1. Si (Fd-3m), Lomer edge dislocation with an Ta interstitial, Burgers vector 1/2⟨110⟩, line along ⟨110⟩, glide plane (001), core structure: 5/7 ring, one defect per 15.4 Å of line: r2SCAN (remark: this method missed its lab check; the crystal between the cell's cores is strongly sheared) segregation energy to the dislocation with E_F at VBM + 0.21 eV, sign chosen so that positive means attraction 1.17 eV, segregation energy to the dislocation with E_F at VBM + 0.54 eV, sign chosen so that positive means attraction 1.51 eV